Calculated properties

tetragonal Ag2 Al1 Cu1 Li2 (#139) by r²SCAN -> formation energy -0.18 eV/atom
Cs2Ti2Sb2O (C2/m) by r²SCAN (remark: the magnetic order is undecided) -> largest atomic moment 0.59 μB, magnetisation 0.10 T, size of the spin polarisation at Fermi level 100 %, lead of parallel spins over the best other order 1 meV per magnetic atom
orthorhombic Cs3 Mo6 Se7 (#38) by r²SCAN -> magnetic moment 0.04 μB/atom
monoclinic Cu3 O8 Pd2 Pt1 Tl2 (#15) by a study of an altermagnet's splitting in HSE06 (with r²SCAN+rVV10's k-mesh correction) (remark: from a coarse k-mesh) -> mean altermagnetic splitting in HSE06 0.037 eV
trigonal Al2 Ca1 Sb1 Se4 (#164) by r²SCAN+rVV10 -> formation energy -1.13 eV/atom
rhombohedral Rb2 Sc1 Se4 Sm1 (#166) by r²SCAN+rVV10 -> density 4.82 g/cm³, energy above competing phases 19 meV/atom
Tl3NbS4 (I-43m) by r²SCAN+rVV10 -> energy given off on taking up O2 4.88 eV per molecule, mass that the first step takes up as O2 2.7 %
BaHgOSe (P63mc) by HSE -> calculated band gap 1.47 eV
monoclinic K1 O8 Sc1 W2 (#15) by r²SCAN -> density 6.48 g/cm³, energy above competing phases -25 meV/atom
NaMnTe2 (P-3m1) by r²SCAN -> density 5.10 g/cm³, energy above competing phases 28 meV/atom, cohesive energy 2.93 eV/atom, states at Fermi level 0.54 per eV per atom [measured: NaMnTe2 (P3m1): density 4.068 g/cm³ (single crystal, X-ray density, single-crystal X-ray diffraction)]
Ir2P2SeS (P21) by r²SCAN -> mass that the first step takes up as O2 7.2 %
orthorhombic O7 S1 Se1 Th1 (#31) by r²SCAN -> volume 18.9 Å³/atom
weissbergite (TlSbS2) (P-1) by r²SCAN+rVV10 -> formation energy -0.42 eV/atom
BaMnZnAs2 (I-4m2) by r²SCAN -> formation energy -0.90 eV/atom
cubic Mn1 Mo1 (#221) by GGA-PBE -> bulk modulus 236 GPa
orthorhombic La1 Pd2 Zn1 (#63) by GGA-PBE -> formation energy -0.72 eV/atom